PET-MAD-S 1.6 (machine-learned potential) run on SiGeP2Br2 in C2 (remark: doubtful: it includes the strain energy of another functional's geometry) finished: alloy formation enthalpy from the Ima2 parent compounds SiPBr and GePBr = -42.53 meV atom⁻¹